| compound | symmetry | system | theory | remark | log10 of the equilibrium defect concentration per lattice site at 400 °C in the stoichiometric crystal | log₁₀ of the thermal-equilibrium defect concentration per lattice site at 400 °C for an 0.2 at.% Si excess | log₁₀ of the thermal-equilibrium defect concentration per lattice site at 400 °C for an 0.2 at.% W excess |
|---|---|---|---|---|---|---|---|
| WSi2 | I4/mmm | interstitial Si, in an open site, not as a dumbbell, lowest such form found | PBEsol + dilute-defect thermodynamics with r2SCAN vibrations | not checked against measurements; may not be converged with the cell's size | -41.3 | -35.2 | -51.1 |